Calculated properties

Al1 C1 Ti2 [P6_3/mmc], MAX-phase structure under uniaxial tensile stress along [0001], lateral and shear stresses relaxed to zero / r²SCAN / lateral strain in the [2-1-10] direction at 1% elongation: -0.1 % / lateral strain in the [2-1-10] direction at 2.5% elongation: -0.4 % / lateral strain in the [2-1-10] direction at 5% elongation: -0.6 % / lateral strain in the [2-1-10] direction at 7.5% elongation: -0.9 % / lateral strain in the [2-1-10] direction at 10% elongation: -1.2 % / lateral strain in the [2-1-10] direction at 12.5% elongation: -1.6 %
clean β-Mo2N-structure W2N(001), tetragonal phase, ordered monolayer of the phosphonic acid C4H11O3P (R-PO(OH)2 → RPO3H* + ½ H2, R = butyl), 2-molecule cell, 3.64 molecules/nm² / rev-vdW-DF2 (remark: this kind of calculation missed its lab check; such changes were mostly too negative) / work function shift relative to the uncoated surface: -2.04 eV
freestanding 2H-WS2 (monolayer, 2% biaxial tensile strain) with one adsorbed Au atom / rev-vdW-DF2 (remark: such values missed their lab check) / (0/+) charge transition level above the VBM: 0.16 eV / (0/+) charge transition level below the CBM: 1.29 eV / Fermi-level position of the +1/0 charge-state transition, with the vacuum level as zero: -5.70 eV / (−/0) charge transition level above the VBM: 1.53 eV / (−/0) charge transition level below the CBM: -0.08 eV / Fermi-level position of the 0/-1 charge-state transition, with the vacuum level as zero: -4.33 eV
CH3CH2OH* → CH3CHOH* + H* on Cp-precovered Ir(111) (1.9 Cp/nm²), simulation cell of 1.61 nm² in the surface plane / RPBE//rev-vdW-DF2 (remark: not checked against measurements; the layer has a lower arrangement that the search missed) / ΔE_rxn (species adsorbed separately): 0.03 eV
diamond-cubic Ge [Fd-3m], Cu on Ge's site, at the measured lattice, charge 0, spin 1/2, about Cs symmetry / HSE06 (remark: probably depends on the cell's size; sensitive to the k-mesh) / sum of Cu atomic spin populations: 0.14 electrons / sum of Ge atomic spin populations: 0.86 electrons
thermal ALD of RuAl on Al-terminated RuAl(100) from Ru(Me-amd)2(CO)2, then Al(CH3)2Cl, then H2, doses: 10 Pa for 2 s then 100 Pa for 10 s then 100 Pa for 10 s, with 5 s purges, Me-amd: N,N'-dimethylacetamidinate / a mean-field microkinetic model on optB88-vdW//rev-vdW-DF2 (worse than guessing on published processes) (remark: this model missed its lab check; depends on steps whose barriers are unknown; growth from the precursor alone may be false; the precursor already loosens a ligand as it lands; the model has no sink for the precursor's carbon, so any that stays limits growth; no growth of RuAl, with solid C favoured; that may be false, as this functional puts deposition too far uphill) / net Al gain per ALD cycle at a substrate temperature of 200 °C: 0.011 atoms/nm²
4H-SiC [P63mc], Al on Si's site next to F on C's site, in its lowest form at each charge / DD-r2SCAN (remark: not checked against measurements) / (0/2+) charge transition level above the VBM: 1.59 eV / ∂(ε(+2/0) − E_VBM)/∂P: 2 meV/GPa / pressure dependence of the (+2/0) level depth below E_C, d(E_C − E_T)/dP: 1 meV/GPa
SiO2 on fully strained Si0.75Ge0.25(110) (a_∥ = a_Si), Si dangling bond (backed by three Si, a centre of the Pb family) near the interface, 0.9 Å into the Si0.75Ge0.25 from interface 1, total charge 0, reaction: Si-H + H′2 → Si-H′ + HH′ / r2SCAN+rVV10 + transition-state theory with a kT/h prefactor (remark: one path at one site in one model; the same calculation in HSE06 missed its lab check) / log10 of the forward rate constant (s⁻¹) from the ZPE-corrected barrier at 125 °C: -20.0 / log10 of the forward rate constant (s⁻¹) from the ZPE-corrected barrier at 400 °C: -6.3 / base-10 logarithm of the reverse rate constant (s⁻¹) including zero-point energy at 125 °C: -19.6 / base-10 logarithm of the reverse rate constant (s⁻¹) including zero-point energy at 400 °C: -6.1
ferroelectric Pca2_1 HfO2(001) film sandwiched between Ti-terminated TiN(111) electrodes under short-circuit conditions, 8 cation planes thick, rock-salt TiN strained to fit the film, abrupt single-domain model, polarization counted from cubic fluorite, with 1/2 O added and 1/2 H added for each outermost cation at its top interface, polarized toward the top interface, at the interface that the polarization points away from / r2SCAN+rVV10 (remark: not checked against measurements) / interfacial separation (outermost film cations to first electrode plane): 2.77 Å / vertical buckling in the electrode's terminating layer at the interface: 0.16 Å / net Bader charge on the half of the electrode adjacent to the interface: 6.30 e/nm² / average Bader charge of the film's outermost O atoms: -1.40 e / Δz_max of the film's O beyond its outermost cations: 1.67 Å
amorphous InGaZnO4 (cooled at 3 K/ps), Zn atom (neighbours O at 2.02, 2.06, 2.07 and 2.12 Å; H at 1.72 Å; nearest metal Zn at 2.82 Å; 1.72 Å from the defect) at an O vacancy with one H 4.4 Å away (charge +1; as H on metal; the missing O was bonded to 2 Ga and 1 Zn; the metals nearest to the vacant site are Ga at 1.8 Å, Ga at 2.0 Å, Zn at 2.7 Å, Zn at 2.9 Å and Zn at 3.2 Å) / HSE06 on r2SCAN geometries (remark: such values missed their lab check; a learned potential made the glass) / ⁶⁷Zn C_Q: 17.7 MHz / EFG asymmetry parameter η: 0.25
titanium dioxide (TiO2) [P4_2/mnm], decohesion between adjacent (111) planes, rutile-type, interlocking corrugated cut (0.24 Å), both surfaces ending in O / PBEsol on rescaled r2SCAN geometries (remark: not checked against measurements; may depend on the slab's thickness; the clean faces are a reconstruction, which may need heat to form) / Griffith work of fracture after relaxation in a 1×1 in-plane cell (both fracture surfaces together): 2.26 J/m^2
H interstitial in amorphous In-Ga-Mg-O (In:Ga:Mg = 1:1:1), q = -1, hydroxyl site: O coordinated by Mg (2.00 Å), In (2.16 Å), In (2.36 Å), next O 1.89 Å away from H / r²SCAN (remark: a learned potential made the glass; this method's wavenumbers just missed their lab check) / O-H stretching frequency in the harmonic approximation: 3378 cm^-1 / O–H bond length: 0.984 Å / q_Bader(H): 0.61 e
macedonite (lead titanate), lead-site gold, using elemental reference phases for the atomic chemical potentials / r2SCAN with HSE06 band edges (remark: not checked against measurements) / midgap formation energy: 3.80 eV / equilibrium charge state for a mid-gap Fermi level: -1 e
(101) surface of α-cristobalite SiO2 with 4.9 Q³ silanols/nm², gain peak (mostly the antisymmetric C-H stretch of CH3 bonded to C) in the infrared difference spectrum (after less before, reacting groups only, field normal to the surface, 20 cm-1 line width) of the step O-H* + Hf(OiPr)4 → O-Hf(OiPr)3* + iPrOH, lateral cell size 1.6 nm² / r2SCAN+rVV10 (remark: such values missed their lab check in r2SCAN+rVV10; the product may have lower forms) / harmonic wavenumber: 3098 cm^-1
HfZrO4 [Pc], La on Zr's site, net spin 1 μB at charge 0 and 0 μB at charge -1 / r2SCAN + one-dimensional multiphonon theory with HSE06 coupling (remark: the same atoms are lower as another defect; the host also self-traps holes; from an extrapolated curve; such values missed their lab check badly, and real capture can be far faster) / direct MPE hole capture cross section at 300 K (initial charge -1): 2.3e-15 cm²
Nb adatom at a close-packed Ni(100) step / transition-state theory on r2SCAN+rVV10 with RPBE's prefactor (remark: this method missed its lab check on barriers; the adatom is metastable, as it's lower once it enters or rearranges the surface; the prefactor is assumed, and may be tenfold off) / interlayer mass-transport rate per path, exchange mechanism, downward, at 25 °C: 2400 s⁻¹ / interlayer mass-transport rate per path, exchange mechanism, downward, at 100 °C: 160000 s⁻¹ / interlayer mass-transport rate per path, exchange mechanism, downward, at 250 °C: 1.9e+07 s⁻¹ / interlayer mass-transport rate per path, exchange mechanism, downward, at 400 °C: 2.7e+08 s⁻¹
amorphous In-Ga oxide (In:Ga = 2:1), mean spectrum of 8 random O atoms, defect-free, quenched sample 5, 1 eV broadening, energy scale calibrated to ZnO's measured peak / LAK with a full core hole on r2SCAN geometries (remark: not checked against measurements; a learned potential made the glass) / X-ray absorption cross-section σ at O K-edge peak 1 of 2: 1.03 Mb / maximum cross-section σ_max of O K-edge absorption peak 2 of 2: 0.68 Mb
a-GaZnO (Ga:Zn = 5:1), O atom (bonded to 3 Ga; 2.80 Å from the defect) at an O vacancy holding one H (charge -1; as H on metal; the missing O was bonded to 3 Ga; nearest metals Ga at 1.8 Å, Ga at 1.8 Å, Ga at 2.5 Å, Ga at 3.4 Å and Ga at 3.7 Å) / HSE06 on r2SCAN geometries (remark: such values missed their lab check; a learned potential made the glass; metals trap two of the electrons) / ¹⁷O quadrupolar coupling constant C_Q: 4.97 MHz
aluminum nitride (AlN), interstitial hydrogen atom complexed with nitrogen-site oxygen, μ_tot(q = +1) = 1 μB, μ_tot(q = 0) = 0 μB / r2SCAN + one-dimensional multiphonon theory with HSE06 coupling (remark: one charge is never the lowest (negative U); other routes probably dominate; such values missed their lab check badly, and real capture can be far faster) / direct nonradiative multiphonon electron capture cross section at T = 300 K, initial charge state +1: 2.8e-21 cm²
O interstitial in amorphous Ga-Zn-O (Ga:Zn = 1:1), at a site where it rests at charge 0 as a peroxide ion, with O bonded to Zn at 1.96 Å, Zn at 2.07 Å, and O bonded to Zn at 2.03 Å, Zn at 2.16 Å, Zn at 2.19 Å, Zn at 2.42 Å / r²SCAN (remark: a learned potential made the glass; not checked against measurements, and a related check on crystals missed; one site in one model; may include the glass's own relaxation) / (2−/0) charge transition level above the VBM: 0.16 eV
amorphous In2O3, In atom (bonded to 5 O at 2.02 to 2.38 Å), defect-free, quenched sample 7 / HSE06 on r2SCAN geometries (remark: such values missed their lab check, which had only other elements; a learned potential made the glass) / nuclear quadrupole interaction constant C_Q(¹¹⁵In): 345 MHz
transition state of the gas-phase protolysis Hf(N(CH3)2)3Cp + N2H4 → Hf(N(CH3)2)3(NH2NH) + CpH, on the singlet potential energy surface / ωB97X-D3(BJ) / magnitude of the imaginary vibrational frequency: 1099 cm^-1 / Hirshfeld group charge Q of the atoms originating from the first reactant: -0.12 e
Si(100)-(2×1), with one OH and one H on each dimer, and every OH on the same side of the row, N atom (in a molecule with no bond to the surface; bonded to 3 C; accepting an H bond from O) of intact adsorbed NEt3, coverage 0.85 per nm² / r2SCAN+rVV10 (remark: the surface is metastable, as it has a lower form) / smallest bonded N–C distance: 1.47 Å / N-C bond length (max): 1.48 Å / H-bond distance as acceptor, measured to the H on the donor O: 1.52 Å / height h above the top non-H atom of the adsorbate-free slab: 1.9 Å
amorphous In-Ga-Zn oxide (In:Ga:Zn = 10:1:1), O atom (neighbours In at 2.15 Å (which has 5 O), In at 2.15 Å (5 O), In at 2.16 Å (5 O), In at 2.26 Å (6 O)), defect-free, quenched sample 5, 1 eV broadening, energy scale calibrated to ZnO's measured peak / r2SCAN with half a core hole (remark: such values missed their lab check; a learned potential made the glass) / O K-edge absorption threshold (taken at a cross-section of 0.25 Mb): 531.65 eV / O K-edge XAS centroid (528–548 eV): 538.42 eV / O K-edge XANES peak energy (peak 1 of 3): 533.8 eV / energy of the 2nd of 3 maxima in the oxygen K-edge X-ray absorption spectrum: 536.5 eV / energy position of peak 3 of 3 in the O K-edge absorption spectrum: 538.6 eV